crystal & symmetry & system & theory & remark & isotropic component of the ⁹¹Zr hyperfine tensor [MHz] \\
\hline
baddeleyite (zirconia) & - & tantalum-on-zirconium substitution paired with a scandium-on-zirconium substitution (Ta(Zr)–Sc(Zr)), charge -1, spin 1/2, about C1 symmetry, nucleus: Zr with 7 O at 2.05 to 2.28 Å, 3.45 Å from the atom with the most spin & r²SCAN on HSE06 geometries & hardly checked against measurements for such a metal; the isotropic part is numerically unsure by about 3 MHz; the isotropic part lacks core polarization; in a test radical the isotropic part was over 25% off the all-electron value & -9.89 \\
HfZrO4 (HZO) & Pc, no. 7 & tungsten-on-hafnium substitution paired with a carbon-on-oxygen substitution (W(Hf)–C(O)), polar orthorhombic phase, Hf and Zr in alternate (001) planes, charge +1, spin 1/2, on the O site with 2 Hf and 1 Zr at a mean 2.11 Å, about C1 symmetry, nucleus: Zr with 6 O at 2.03 to 2.26 Å and 1 C at 2.36 Å, 2.36 Å from the atom with the most spin & r²SCAN on HSE06 geometries & hardly checked against measurements for such a metal; this charge is never the stable one; the isotropic part is numerically unsure by about 3 MHz; the isotropic part lacks core polarization; in a test radical the isotropic part was over 25% off the all-electron value & 5.50 \\